DFT results

When the CuO(1 0 1) surface (No. 131) (5.1 Å slab) is calculated with DFT (PBE), the electronic density of states near the Fermi level (within about 0.2 eV) is 0.680 states/eV per atom.
When a sheet of CaSiTe3 (R3m) (2 layers) is calculated with optB88-vdW, the electronic density of states near the Fermi level (within about 0.2 eV) is 0.726 states/eV per atom.
We ran DFT-LDA on the B1 ScP(1 1 0) surface (11.3 Å slab) and found that its electronic density of states near the Fermi level (within about 0.2 eV) is 0.241 states/eV per atom.
We ran WC on the (100) surface of ZrTa2 (I4/mmm) (6.7 Å film) and found that its electronic density of states near the Fermi level (within about 0.2 eV) is 1.447 states/eV per atom.
When YCu (No. 221) is calculated with PW91, the electronic density of states near the Fermi level (within about 0.2 eV) is 0.565 states/eV per atom and the average Fermi velocity is 6.023 10⁵ m/s.
We ran DFT (PBEsol) on the RhPt(11-20) surface (No. 166) (9.5 Å slab) and found that its electronic density of states near the Fermi level (within about 0.2 eV) is 1.787 states/eV per atom.
When FeCo2 (No. 164) is calculated with DFT (PBE), the electronic density of states near the Fermi level (within about 0.2 eV) is 0.978 states/eV per atom, the average Fermi velocity is 3.111 10⁵ m/s, the spin polarisation in the vicinity of the Fermi level is -63.83 % and the maximum site-projected spin moment is 2.501 μ_B.
We ran r2SCAN meta-GGA on a (10-10) thin film of ZrN (approximately 8 Å thick, with Mo on the outermost Zr sites) and found that its electronic density of states near the Fermi level (within about 0.2 eV) is 0.337 states/eV per atom, its spin polarisation in the vicinity of the Fermi level is 16.31 % and its maximum site-projected spin moment is 0.594 μ_B.
We ran DFT (PBEsol) on a (001) thin film of Ba2CuO3 (around 13 Å in thickness, indices relative to the ordered structure's axes, outermost Ba exchanged for Sr) (remark: doubtful) and found that its electronic density of states near the Fermi level (within about 0.2 eV) is 0.111 states/eV per atom and its spin polarisation in the vicinity of the Fermi level is 2.66 %.
We ran rev-vdW-DF2 on YCl (R-3m) and found that its electronic density of states near the Fermi level (within about 0.2 eV) is 1.662 states/eV per atom and its average Fermi velocity is 0.918 10⁵ m/s.
When the PdNiGe2(1 0 0) surface (No. 31) (5.3 Å slab) is calculated with DFT (PBEsol), the electronic density of states near the Fermi level (within about 0.2 eV) is 0.442 states/eV per atom.
We ran PW91 on the TiTaSi4(1 0 0) surface (No. 51) (7.1 Å slab) and found that its electronic density of states near the Fermi level (within about 0.2 eV) is 0.419 states/eV per atom.
We ran DFT (PBEsol) on the (110) surface of HfZrCN (P4/mmm) (9.2 Å film) (remark: doubtful: the k-mesh, or the interpolation on it, may be too coarse) and found that its electronic density of states near the Fermi level (within about 0.2 eV) is 0.202 states/eV per atom.
When the ZrTiN2(1 1 0) surface (No. 123) (6.7 Å slab) is calculated with r2SCAN meta-GGA, the electronic density of states near the Fermi level (within about 0.2 eV) is 0.422 states/eV per atom.
We ran r2SCAN meta-GGA on the TaNbCN(11-20) surface (No. 166) (7.8 Å slab) and found that its electronic density of states near the Fermi level (within about 0.2 eV) is 0.392 states/eV per atom.
We ran DFT (PBE) on Ta2NbC3 (P-3m1) and found that its electronic density of states near the Fermi level (within about 0.2 eV) is 0.312 states/eV per atom, its G_VRH is 210.0 GPa, its Young's modulus (Voigt–Reuss–Hill average) is 515.7 GPa, its stiffness matrix element C11 is 583.1 GPa, its stiffness matrix element C12 is 164.0 GPa and its stiffness matrix element C13 is 201.6 GPa.
When ZrTiGeSi3 (No. 5) is calculated with DFT (PBE), the electronic density of states near the Fermi level (within about 0.2 eV) is 0.361 states/eV per atom.
When the D0a Cu3Al(1 0 0) surface (6.3 Å slab) is calculated with DFT-LDA, the electronic density of states near the Fermi level (within about 0.2 eV) is 0.427 states/eV per atom.
We ran DFT (PBE) on WMo (No. 65) and found that its electronic density of states near the Fermi level (within about 0.2 eV) is 0.537 states/eV per atom and its average Fermi velocity is 7.568 10⁵ m/s.
When the Cu2AsBr(11-20) surface (No. 156) (8.9 Å slab) is calculated with DFT (PBEsol), the electronic density of states near the Fermi level (within about 0.2 eV) is 0.517 states/eV per atom.
We ran DFT (PBEsol) on the CrTiN2(1 1 0) surface (No. 123) (8.3 Å slab) and found that its electronic density of states near the Fermi level (within about 0.2 eV) is 0.447 states/eV per atom, its spin polarisation in the vicinity of the Fermi level is 27.46 % and its maximum site-projected spin moment is 2.555 μ_B.
When a sheet of 3R-NbSe2 (R3m) (4 layers) is calculated with DFT (PBEsol), the electronic density of states near the Fermi level (within about 0.2 eV) is 0.875 states/eV per atom.
When the FeCo2Ni3(1 1 0) surface (No. 99) (3.5 Å slab) is calculated with DFT (PBEsol), the electronic density of states near the Fermi level (within about 0.2 eV) is 1.376 states/eV per atom, the spin polarisation in the vicinity of the Fermi level is -72.69 % and the maximum site-projected spin moment is 2.898 μ_B.
We ran DFT (PBEsol) on the HfTaC2(11-20) surface (No. 166) (4.8 Å slab) and found that its electronic density of states near the Fermi level (within about 0.2 eV) is 0.493 states/eV per atom.
We ran DFT (PBE) on the HfZr3(0001) surface (No. 194) (10.2 Å slab) and found that its electronic density of states near the Fermi level (within about 0.2 eV) is 1.455 states/eV per atom.
When the (001) surface of alpha-MoSi2 (I4/mmm) (11.7 Å film) is calculated with DFT (PBEsol), the electronic density of states near the Fermi level (within about 0.2 eV) is 0.349 states/eV per atom.
When the (100) surface of NiSn (Pnma) (8.8 Å film) is calculated with r²SCAN+rVV10 (remark: doubtful), the electronic density of states near the Fermi level (within about 0.2 eV) is 0.703 states/eV per atom.
We ran DFT (PBE) on the Ta3CN2(0 1 0) surface (No. 38) (4.6 Å slab) and found that its electronic density of states near the Fermi level (within about 0.2 eV) is 1.059 states/eV per atom.
We ran DFT (PBEsol) on NiCu2Al (R-3m) and found that its electronic density of states near the Fermi level (within about 0.2 eV) is 0.604 states/eV per atom and its average Fermi velocity is 4.374 10⁵ m/s.
We ran DFT (PBE) on the Ru(10-10) surface (9.3 Å slab) and found that its electronic density of states near the Fermi level (within about 0.2 eV) is 1.385 states/eV per atom.
When the C54 TiSi2(0 0 1) surface (8.5 Å slab) is calculated with DFT-LDA, the electronic density of states near the Fermi level (within about 0.2 eV) is 0.735 states/eV per atom.
We ran DFT (PBEsol) on a (110) thin film of Li (ca. 11 Å thick) and found that its electronic density of states near the Fermi level (within about 0.2 eV) is 0.530 states/eV per atom.